Crystal  Case  Method  Formation energy [eV/atom]
SnPtS2TeSe  sheet  DFT-LDA  -0.32